Calculated properties

Calculations on N2 Sn1 Zn1 (R3m) (+1% biaxial strain in the (0001) plane) with LDA yield an energy relative to the unstrained cell of 2.605 meV/atom and a mean in-plane stress, positive in tension of 3.235 GPa. Calculations on ordered Mg0.5Zn0.5O (P3m1) (+2% biaxial strain in the (0001) plane) with PBE yield an energy relative to the unstrained cell of 5.715 meV/atom and a mean in-plane stress, positive in tension of 3.692 GPa. With MACE-MPA-0+D3(BJ) (machine-learned potential), we obtain for Ba1 O6 Pb1 Zr2 (Amm2) (+1.5% biaxial strain in the (001) plane) an energy relative to the unstrained cell of 5.649 meV/atom and a mean in-plane stress, positive in tension of 3.927 GPa. Calculations on N3 Sc2 Y1 (I4/mmm) (+1.6% biaxial strain in the (001) plane) with r²SCAN yield an energy relative to the unstrained cell of 7.396 meV/atom and a mean in-plane stress, positive in tension of 5.997 GPa.